Calculated properties

[r2SCAN meta-GGA] InTaHf2 [P4/mmm]: position of the reflectivity dip = 510 nm, reflectance at the dip = 44 %
[r²SCAN+rVV10] RhTl2LiCl6 [P-3m1]: hole effective mass m_h* in the (001) plane = 1.9 m_e, m*_h,∥c = 4.3 m_e
[HSE06 hybrid DFT] Ca2BiTaO6 [R-3]: calculated minimum vertical gap between the valence and conduction bands = 3.43 eV, calculated band gap in the presence of spin-orbit coupling = 2.97 eV, calculated minimum direct band gap with spin-orbit coupling = 2.97 eV
[r2SCAN meta-GGA] Hf6GeSb2 [P-62m]: elastic stiffness constant C11 = 223 GPa, elastic stiffness constant C12 = 104 GPa, elastic stiffness constant C13 = 85.1 GPa, elastic stiffness constant C33 = 202 GPa, elastic stiffness constant C44 = 71.2 GPa
[r2SCAN meta-GGA] AgScC2O6 [C2/c]: Bader volume averaged over Ag sites = 19.7 Å^3, Bader volume averaged over Sc sites = 8.3 Å^3, Bader volume averaged over C sites = 2.8 Å^3, Bader volume averaged over O sites = 12.8 Å^3
[r2SCAN meta-GGA] Mg4Sr5 [C2/m]: Bader volume averaged over Sr sites = 29.2 Å^3, Bader volume averaged over Mg sites = 57.7 Å^3
[r2SCAN meta-GGA] CaLa3O4Se3 [Amm2]: La 5d orbital occupancy per atom = 1.3, mean energy of the filled lanthanum 5d states measured from the Fermi level = -2.79 eV, La 4f orbital occupancy per atom = 0.2, mean energy of the filled lanthanum 4f states measured from the Fermi level = -2.00 eV, O 2p orbital occupancy per atom = 4.8, mean energy of the filled oxygen 2p states measured from the Fermi level = -2.36 eV
[r2SCAN meta-GGA] GaZn2Ba2 [C2/m]: compression modulus = 25 GPa
[r2SCAN meta-GGA] Sr2Ag [C2/m]: mean atoms-in-molecules (AIM) charge on Sr = 0.86 e, mean atoms-in-molecules (AIM) charge on Ag = -1.73 e
[r²SCAN with spin–orbit coupling] C6H5N3OS [P21]: r2SCAN band gap with spin-orbit coupling = 2.81 eV
[r2SCAN meta-GGA] V4CAs2N [P-3m1]: magnetic moment = 0.0 Bohr magnetons per atom
[r2SCAN meta-GGA] InCu3Ba2 [Fmmm]: magnetic moment = 0.0 Bohr magnetons per atom